Simulation summary

| crystal | symmetry | case | theory | remark | result |
|---|---|---|---|---|---|
| Fe₇Co₅Pd₂ | P4/mmm, tetragonal | - | r2SCAN-L | - | D(E) averaged from about 0.4 eV below to about 0.4 eV above EF 0.697 states/eV per atom; spin polarization ratio near the Fermi energy -63.05 %; maximum local spin moment 2.928 μ_B |
| NiAuZn₃ (010) surface | P2₁/m, monoclinic | 7.3 Å thick layer | DFT-r2SCAN | - | mean nearest-neighbour distance 2.507 angstrom; film thickness t from the outermost nuclear positions 5.601 angstrom; minimum interatomic distance 2.441 angstrom |
| V2Al3 | P4/m | (100) surface, 9.0 Å film | DFT-HSE06 | doubtful: it includes the strain energy of another functional's geometry | γ_surf 2.25 J m-2 |
| W₇Ag (010) surface | Cmmm, orthorhombic | 11.1 Å thick layer | DFT-PBEsol | - | work function 4.84 eV |
| HfNb₂Ga₂ | P4/mbm, tetragonal | - | DFT-HSE06 | doubtful: it includes the strain energy of another functional's geometry | enthalpy of formation -0.49 eV per atom |
| PdZn₃ (111) surface | Pm3̄m, cubic | 4.4 Å thick layer | DFT-PBEsol | - | work function 4.55 eV |
| YScSe₂ | P3̄m1, trigonal | neutral vacancy on the Se sublattice (VSe), 36-site supercell, all Δμ = 0 relative to the elemental phases | PET-OMAD-S (machine-learned potential) | - | defect formation enthalpy ΔHf 4.41 eV |
| Hf₃Ge₂ | P4/mbm, tetragonal | - | r2SCAN+rVV10 | - | D(E) averaged from about 0.4 eV below to about 0.4 eV above EF 0.603 states/eV per atom |